Computed values

diamond cubic Si in Fd-3m, Au on Si's site next to interstitial F, charge +1, spin 1/2, about Cs symmetry, nucleus: Si with 4 Si at 2.34 to 2.35 Å, 3.72 Å from the atom with the most spin / DD-PBE0 on HSE06 geometries / integrated spin magnetization in the atom's Voronoi volume 0.053 electrons